{"formula": "Li7Nb12O24", "sg": "P-1", "xc": "HSE06", "sizes of the largest moments within atomic spheres (Nb) [μB]": 0.23}
{"formula": "Ca4RhAg", "sg": "P4/mmm", "xc": "r2SCAN", "interband ε2 (0.5 eV)": 15, "interband ε2 (0.75 eV)": 32, "interband ε2 (1 eV)": 34, "interband ε2 (1.25 eV)": 33, "interband ε2 (1.5 eV)": 29, "interband ε2 (2 eV)": 11}
{"formula": "Br6InY", "sg": "C2", "xc": "r²SCAN+rVV10 shifted to the HSE06 gap", "onset of direct absorption at 1 per μm [eV]": 3.91, "computed onset above band gap [eV]": 0.14, "onset of direct absorption at 10 per μm [eV]": 4.12, "direct absorption at 589 nm [per μm]": 0.00, "efficiency of an ideal solar cell 0.5 μm thick by direct absorption [%]": 0.1}
{"formula": "Ba4Zn3Bi8", "sg": "P-4m2", "xc": "r²SCAN+rVV10", "mean interband ε2 from 800 to 2500 nm": 7.9}
{"formula": "C12H14O4S", "sg": "P21", "xc": "r²SCAN+rVV10", "mean Bader basin volume (C) [Å³]": 9.7, "mean Bader basin volume (H) [Å³]": 6.3, "mean Bader basin volume (O) [Å³]": 17.3, "mean Bader basin volume (S) [Å³]": 7.1}
{"formula": "InIrO6Pd", "sg": "P-31c", "xc": "r2SCAN", "field gradient Vzz (In) [×10²¹ V/m²]": -1.29, "field gradient's asymmetry (In)": 0.00, "quadrupole coupling size (In) [MHz]": 24.0, "highest NQR line (In) [MHz]": 4.01, "field gradient Vzz (O) [×10²¹ V/m²]": -11.0, "field gradient's asymmetry (O)": 0.29}
{"formula": "BaCaO6SeSr", "sg": "F-43m", "xc": "r2SCAN", "quadrupole coupling size (O) [MHz]": 8.58, "highest NQR line (O) [MHz]": 2.57}
{"formula": "Nb2Rh3Ta", "sg": "P4/mmm", "xc": "r2SCAN", "interband ε2 (3 eV)": 19, "interband ε2 (5 eV)": 14}
{"formula": "ILiPbSe", "sg": "R3m", "xc": "r²SCAN shifted to the HSE06 gap + SOC", "refractive index at long wavelengths": 2.78, "electronic permittivity": 7.72, "refractive index at 589 nm": 3.20, "birefringence at long wavelengths": 0.008, "birefringence at 589 nm": 0.067, "onset of direct absorption at 1 per μm [eV]": 1.77}
{"formula": "CoCu2O6Se", "sg": "P-1", "xc": "r²SCAN+U shifted to the HSE06 gap", "refractive index at 589 nm (at 37° from b)": 2.89, "refractive index at 589 nm (nearly perpendicular to the ab plane)": 3.29, "refractive index at 589 nm (at 40° from a)": 3.41}
{"formula": "CsPSe4Sr", "sg": "P2_1/m", "xc": "r²SCAN+rVV10 shifted to the HSE06 gap", "refractive index at long wavelengths": 2.19, "electronic permittivity": 4.81, "refractive index at 589 nm": 2.31, "birefringence at long wavelengths": 0.076, "birefringence at 589 nm": 0.103, "onset of direct absorption at 1 per μm [eV]": 2.96}
{"formula": "ScIrH3", "sg": "Cmcm", "xc": "r2SCAN", "interband ε2 (3 eV)": 15, "interband ε2 (5 eV)": 9.2}